V6Fe11B5 [C2/m] by DFT-PBE -> cell length a 10.75 Å, b 7.497 Å, length of lattice vector c 6.522 Å, conventional unit cell angle β 120.4 deg
K2H2Te [C2/c] by PET-OMat-S (machine-learned potential) -> compression modulus 13 GPa
Hf3InN [Pm-3m, #221] by DFT-r2SCAN -> formation enthalpy -0.84 eV/atom
Co4NiSi9W [R3m, #160], under uniaxial strain of -1.2% in the [1-100] direction by DFT-r2SCAN -> V/N 12.9 A^3/atom
Bi2F8Fe [C2/m, #12] by DFT (LDA) -> total magnetic moment per atom 0.36 μB per atom
CoCu3 [Pmmn] by SevenNet-l3i5 (machine-learned potential) (remark: not the ground state) -> V/N 11.5 A^3/atom
Co3Cr [I4/mmm, #139], (001) biaxial strain, ε = +0.5% by DFT-PBEsol (remark: doubtful) -> DOS within ~0.2 eV of EF 1.241 states/eV per atom, average vF 2.440 10⁵ m/s, electron spin polarization in an energy window around EF -23.40 %, highest spin moment of any atom 0.984 μ_B, E_strain 0.575 meV atom⁻¹, mean biaxial stress (tension positive) 1.871 GPa
Cd2Zr3O8 [C2/m] by SevenNet-l3i5 (machine-learned potential) (remark: without LO-TO splitting) -> ω_max(Γ) 623 1/cm